First-principles data

Crystal; Space group; Method; ΔEf [eV per atom]
cubic indium aluminum oxide InAlO3; No. 221; MS-PBEl; -1.8
KAsS3; Immm; PET-MAD-S 1.6 (machine-learned potential); -0.6